Simulation summary

Ag3SbSe2S2 in C2, no. 5, tungsten replacing antimony (W_Sb)
functional: r2SCAN+rVV10 with HSE06 band edges
remark: further charges may be stable
E(1+/0) - E_VBM: 1.06 eV
E_CBM - E(1+/0): 0.02 eV

antimony phosphate (SbPO4) in P2_1/m, no. 11, (101) slab, outermost layer O, subsurface O and P, from the bulk band edges
functional: r2SCAN+rVV10
E_vac − E_VBM: 7.83 eV